Sn₂AgLa₈ (010) surface (space group #12), 8.0 Å thick film by r2SCAN+rVV10 -> surface energy per unit area 0.90 J/m²
Cd₂OTe (110) surface (space group #122), 8.2 Å thick film by LDA (remark: doubtful: it includes the strain energy of another functional's geometry) -> surface energy per unit area 0.51 J/m²
beta-NaBH₄ (110) surface (space group #137), 9.0 Å thick film by WC (remark: doubtful: it includes the strain energy of another functional's geometry) -> surface energy per unit area 0.11 J/m²
ordered Mg₀.₂₅Zn₀.₇₅S₀.₂₅Se₀.₇₅ (010) surface (space group #8), 6.0 Å thick film by HSE06 -> surface energy per unit area 0.41 J/m²